Computed values

r2SCAN meta-GGA run on Ti2PdPtSn2 in Pm finished: energy above hull = 1 meV/atom, cohesive energy = 5.06 eV/atom, density = 8.93 g/cm³, formation energy with spin-orbit coupling = -0.782 eV/atom
r2SCAN meta-GGA run on Mg2RuZn in Imm2, no. 44 finished: unscreened plasma energy of free electrons = 4.57 eV, least unscreened plasma energy over polarisations = 3.74 eV, lowest plasmon = 13.64 eV, sunlight absorbed by an opaque piece = 48 %, daylight through a 10 nm film = 33 %, width of hyperbolic range = 0.00 eV
r2SCAN+rVV10 run on Ag2CuAlTe4 in I-4 finished: elastic constant (C11) = 56.3 GPa, elastic constant (C12) = 55.2 GPa, elastic constant (C13) = 50.0 GPa, elastic constant (C33) = 57.0 GPa, elastic constant (C44) = 8.9 GPa, elastic constant (C66) = 14.6 GPa
r2SCAN meta-GGA run on ScIn2S4 in Imma finished: resistivity times mean free path along worst axis = 27.7 ×10⁻¹⁶ Ω m²
r2SCAN+U run on BaSrYWO6 in P-1 finished: electron effective mass = 1.00 m_e
r2SCAN meta-GGA run on VS in P-6m2, no. 187 finished: mean Bader charge (V) = 1.22 e, mean Bader charge (S) = -1.22 e
r2SCAN meta-GGA run on RbCuRuF6 in C2/c, no. 15 finished: electron effective mass = 25.00 m_e
r2SCAN meta-GGA run on Sc3Sn in P63/mmc finished: states at the Fermi level = 0.49 per eV per atom
r2SCAN meta-GGA run on YIrIn4Ga in P4/mmm, no. 123 finished: plasma frequency = 4.91 eV, rms Fermi velocity = 7.97 ×10⁵ m/s, resistivity times mean free path = 17.2 ×10⁻¹⁶ Ω m², lowest plasma frequency = 4.16 eV, highest plasma frequency = 5.25 eV, resistivity times mean free path along best axis = 15.3 ×10⁻¹⁶ Ω m²
r2SCAN+rVV10 run on ZrTeSeS in P21/m, no. 11 finished: volume = 24.5 Å³/atom
r2SCAN meta-GGA run on Hf2VAuN in P4/mmm finished: states at Fermi level with spin-orbit coupling = 0.32 per eV per atom
r2SCAN meta-GGA run on Ag6AuSb in P4/mmm, no. 123 finished: field gradient Vzz (Sb) = -5.80 ×10²¹ V/m², field gradient's asymmetry (Sb) = 0.00, quadrupole coupling size (Sb) = 76.1 MHz, highest NQR line (Sb) = 22.8 MHz